DFT results

We ran HSE06+D3 on BeTe (space group P-3m1) and found that its theoretical smallest direct gap is 3.460 eV and its hole mass (harmonic mean over directions) is 0.345 m_e. In the lab, BeTe (zinc blende, F-43m) shows a smallest direct gap of 4.1 eV (300 K, optical reflection).
We ran GGA-PBEsol on GaW2C (space group R3m) (keeping the Nb2GaC lattice) and found that its bulk modulus is 140 GPa.
We ran rVV10 on C6H8O4 (space group P1) (at a pressure of 4 GPa) (remark: doubtful) and found that its mean electron effective mass is 2.42 electron masses.
When KLaSn2O6 (space group P4/mmm) (+1.2% uniaxial strain along [100]) is calculated with SCAN, the mean electron effective mass is 0.23 electron masses.
We ran HSE06 on RuC (space group Immm) and found that its density of states within about 0.2 eV of the Fermi level is 0.291 states/eV per atom and its mean Fermi velocity is 6.993 10⁵ m/s.
When BeOsSi (space group I4mm) is calculated with GGA-PBEsol, the volume is 11 Å³ per atom.
When SnHf3Se7Te (space group P3m1) ((0001) biaxial strain, ε = +0.8%) is calculated with r2SCAN+rVV10 (remark: doubtful: the average over energy may be far from the value at the Fermi level itself, and can even change the other way), the density of states within about 0.4 eV of the Fermi level is 0.130 states/eV per atom.
We ran AM05 on HfZrO2Se2 (space group Pmm2) (remark: doubtful: it includes the strain energy of another functional's geometry) and found that its formation energy is -2.1 eV per atom.
When SnPb2S3 (space group Immm) (initial space group Imm2) is calculated with HISS, the volume is 26 Å³ per atom.
We ran HSE06 on CaAu4In2Sn (space group R-3m) and found that its formation energy is -0.3 eV per atom.
When Mn2SeTe (space group Pmmn) (+1% biaxial strain in the (001) plane) is calculated with r²SCAN (remark: not the ground state), the longest distance from Mn to its first shell of neighbours is 2.966 Å and the strain normal to the (001) plane is -0.701 %.
We ran HSE12s on NiPt2Cu3 (space group Pmmm) (remark: doubtful) and found that its lowest optical phonon at the zone centre (negative if imaginary) is -233.1 cm⁻¹.
When Zr2CrMnFe2 (space group Cmcm) is calculated with GGA-PBEsol, the density is 7.975 g/cm³, the mean distance to the nearest neighbour is 2.554 Å, the lattice constant a is 4.972 Å, the lattice constant b is 8.609 Å, the lattice constant c is 7.804 Å and the mean distance from the Fe site to its 12 nearest neighbours is 2.666 Å.
When Pb2MoTi3 (space group Cmmm) is calculated with SevenNet-l3i5 (machine-learned potential), the shear modulus (Hill average) is 20.88 GPa, the Young's modulus (Hill average) is 58.03 GPa, the Poisson's ratio (Hill average) is 0.390, the longitudinal speed of sound in a polycrystal is 3.463 km/s, the transverse speed of sound in a polycrystal is 1.472 km/s and the elastic Debye temperature is 186.4 K.
We ran r2SCAN+D3(BJ) on BrI (space group F-43m) and found that its formation energy is 0.4 eV per atom. In experiments on BrI (Cmc21), the formation enthalpy is -10.5 kJ/mol (298 K).
When Hf4TiSe8Te2 (space group P3m1) is calculated with SCAN (remark: doubtful: it includes the strain energy of another functional's geometry), the formation energy is -1.3 eV per atom.
We ran PET-OMat-S (machine-learned potential) on Pd6MnTa (space group P4/mmm) (at a pressure of 15 GPa) and found that its volume is 14 Å³ per atom.
We ran r²SCAN on NaF5 (space group I4_1/amd) (at a pressure of 5 GPa) and found that its volume is 12 Å³ per atom.
We ran BEEF-vdW on Cs2KBiBr6 (space group Fm-3m) (remark: doubtful) and found that its hole mass (harmonic mean over directions) is 2.542 m_e.
We ran PET-OMat-S (machine-learned potential) on RuNi6Pd2 (space group Immm) (remark: without LO-TO splitting) and found that its highest zone-center phonon frequency is 245 cm⁻¹.
When Ni4GeS4Se (space group R3m) is calculated with HSE06, the theoretical band gap is 0.0 eV.
When Zr6CSb (space group R-3) is calculated with GGA-PBEsol, the bulk modulus is 111 GPa.
We ran rev-vdW-DF2 on TaZrHf2S8 (space group P3m1) (at a pressure of 8 GPa) and found that its volume is 19 Å³ per atom.
When ordered HfGe0.5Si0.5O4 (space group I-4) ((001) biaxial strain, ε = +0.5%) is calculated with HSE06@PBE, the theoretical smallest direct gap is 6.659 eV.